Simulation summary

compound  space group  system  functional  remark  result  expt.
MgCd2Sn2Se5  R3m  (11-20) surface, 4.1 Å film  HSE06  -  computed direct band gap 2.769 eV  -
Pb4Cd3S5Te2  P1  neutral Pb vacancy (site 2 of 4), 28-atom cell, from the pure elements  HSE06  doubtful: it includes the strain energy of another functional's geometry  defect formation enthalpy ΔH$_f$ 1.96 eV  -
HfTi$_7$N$_4$  No. 44  -  r2SCAN  -  E$_{form}$ -1.43 eV atom⁻¹  -
Ti$_2$NbPd$_8$  No. 2  point defect Au$_{\mathrm{Pd}}$ (site 1 of 4), site fraction 1/24  PBEsol  -  DOS near E$_F$ (about ±0.4 eV) 0.583 states/eV per atom  -
Hf$_2$TaMoSi$_2$  No. 26  -  r2SCAN  -  a-axis length 3.532 angstrom; b 8.302 angstrom; unit cell dimension c 6.935 angstrom  -
(100)-oriented Co$_3$Ni$_8$ surface  No. 12  11.3 Å slab  LDA  -  electron work function 4.53 eV  -
HgZn$_5$S$_6$  No. 156  point defect Cl$_{\mathrm{S}}$ (site 5 of 6), site fraction 1/24  BEEF-vdW  doubtful: the moment doesn't fit the electron count, so bands are partly filled on this k-mesh  computed largest energy gap near the Fermi level 0.842 eV; computed energy gap between occupied and unoccupied states 0.000 eV  -
Co5Ga3Sn2  P21/m  neutral Co-on-Sn antisite (11-fold site), 40-atom cell, from the pure elements  MACE-MPA-0 (machine-learned potential)  -  defect formation enthalpy ΔH$_f$ 0.92 eV  -
RbSr$_2$O$_6$I  No. 148  point defect Se$_{\mathrm{I}}$, site fraction 1/4  r2SCAN+D3(BJ)-ATM  -  total spin magnetic moment of the cell 1 Bohr magnetons; largest on-site spin moment 0.158 Bohr magnetons  -
(110)-oriented Ti$_2$VSn surface  No. 123  11.7 Å slab  PBEsol  -  mean nearest-neighbour distance 2.672 angstrom; extent of the slab's atomic coordinates along the surface normal 10.03 angstrom; min. internuclear distance 2.535 angstrom  -
CdHg$_4$Zn$_3$Te$_8$  No. 8  point defect Sb$_{\mathrm{Hg}}$ (site 1 of 4), site fraction 1/12  optPBE-vdW  -  computed energy gap between occupied and unoccupied states 0.000 eV  -
RbSb  P212121  -  HISS  -  computed direct band gap 1.230 eV  band gap = 0.88 eV
kesterite copper zinc tin sulfide  -  -  HSE06  -  computed largest energy gap near the Fermi level 1.313 eV; computed energy gap between occupied and unoccupied states 1.313 eV  -
Y$_4$CuAg$_3$Se$_8$  No. 156  -  r2SCAN  -  hole effective mass (harmonic mean over directions) 0.615 m_e; energy of mixing ΔE$_{mix}$ (reference states: YCuSe$_2$ and YAgSe$_2$, both in space group P3m1) 7.397 meV/atom  -
Li2TaNbO6  P4mm  Mo substituting for Nb, 1 in 4  r2SCAN  doubtful  largest on-site spin moment 0.452 Bohr magnetons  -
(100)-oriented Zr$_6$MoAg surface  No. 12  4.7 Å slab  BEEF-vdW  -  electron work function 3.99 eV  -
scandium tantalate  No. 10  isolated sheet, N = 3 layers  r2SCAN  -  electron affinity (EA) 4.33 eV  -
ZrV$_4$Ru$_5$  No. 123  neutral point defect H$_{\mathrm{i}}$, 40 atoms/cell  r2SCAN  -  maximum atomic displacement in the host lattice 0.038 angstrom  -
Co$_{12}$HfTiSi$_8$  No. 187  -  r2SCAN  -  E$_{form}$ -0.49 eV atom⁻¹  -
HgZn2S2Te  Imm2  (100) surface, 8.0 Å film  PBEsol  -  electron affinity (EA) 3.97 eV  -
(010)-oriented IrNi$_5$ surface  No. 38  5.1 Å slab  PBEsol  -  electron work function 4.76 eV  -
CaAg2Ga  R-3m  -  PBEsol  -  bulk modulus B 44 GPa  -
(010)-oriented La$_5$RuSn$_2$ surface  No. 55  6.2 Å slab  r2SCAN  -  mean nearest-neighbour distance 2.971 angstrom; extent of the slab's atomic coordinates along the surface normal 4.699 angstrom; min. internuclear distance 2.642 angstrom  -
AgGa$_7$  No. 225  -  LDA  doubtful  DOS near E$_F$ (about ±0.4 eV) 0.417 states/eV per atom  -
Rb$_2$CuAuCl$_6$  No. 139  -  PBEsol  -  volume 25.7 Å³/atom  -
Hf$_3$TiBi$_4$  No. 59  -  rVV10  -  DOS near E$_F$ (about ±0.4 eV) 0.878 states/eV per atom  -
Nb$_2$AsP  No. 8  neutral point defect v$_{\mathrm{Nb}}$ (site 4 of 4), 24-atom cell, μ$_i$ = μ$_i$(pure element)  rev-vdW-DF2  doubtful: it includes the strain energy of another functional's geometry  defect formation enthalpy ΔH$_f$ 3.78 eV  -
SrCa$_2$Cu$_3$O$_6$  No. 12  -  SevenNet-0 (machine-learned potential)  -  bulk modulus B 114 GPa  -
Ba$_2$LaNbO$_6$  No. 148  neutral point defect v$_{\mathrm{Ba}}$, 30-atom cell, μ$_i$ = μ$_i$(pure element)  PET-OMat-S (machine-learned potential)  -  defect formation enthalpy ΔH$_f$ 7.25 eV  -
Y$_2$RhSi$_2$  -  film, in (100) orientation,, thickness: approx. 13 Å, indexing: ordered cell, substitution: Lu for outermost Y  N12  -  DOS near E$_F$ (about ±0.2 eV) 0.639 states/eV per atom  -
RbTlS  No. 12  neutral point defect v$_{\mathrm{Rb}}$, 36-atom cell, μ$_i$ = μ$_i$(pure element)  HSE06  doubtful: it includes the strain energy of another functional's geometry  defect formation enthalpy ΔH$_f$ 2.62 eV  -
Fe$_5$Ge$_3$  No. 193  point defect Ni$_{\mathrm{Fe}}$ (8-fold site), site fraction 1/20  r2SCAN+rVV10  -  DOS near E$_F$ (about ±0.4 eV) 0.666 states/eV per atom; electron spin polarization in an energy window around E$_F$ -49.78 %; total spin magnetic moment of the cell 45.8 Bohr magnetons; largest on-site spin moment 2.842 Bohr magnetons  -